DFT results

With transition-state theory on r2SCAN+rVV10, we obtain for the reaction F* + Hf(NEtMe)4 → NEtMe* + HfF(NEtMe)3 (Hf(NEtMe)4 = tetrakis(ethylmethylamido)hafnium) on F-terminated amorphous Al2O3 (7.2 F nm⁻²) (2.22 nm² cell, gas at 10 Pa) (remark: this method missed its lab check on sticking probabilities; a lower path may exist; includes a rearrangement of the surface; one patch of a glass that a learned potential made; the saddle may be that of another motion; the slab has a lower form; with estimated vibrations) a log10 of the site-normalised net rate (s⁻¹) at 150 °C, parallel reactions not considered of -19.7, a log10 of the site-normalised net rate (s⁻¹) at 250 °C, parallel reactions not considered of -13.5, a log10 of the site-normalised net rate (s⁻¹) at 350 °C, parallel reactions not considered of -9.3 and a log10 of the site-normalised net rate (s⁻¹) at 450 °C, parallel reactions not considered of -6.6.